First-principles data

According to r2SCAN+rVV10, Fe substituting for V (site 1 of 4) in ZrTi3V8 in P3m1 (1 in 24) has a substitution energy of -0.9 eV.